DFT-r2SCAN predicts that Si7C (Amm2) (-1.2% biaxial strain in the (001) plane) has a calculated E_gap of 0.00 eV. optB86b-vdW gives TaNbC2 (Pmm2) (on the lattice of TaNbN2) a calculated E_gap of 0.00 eV.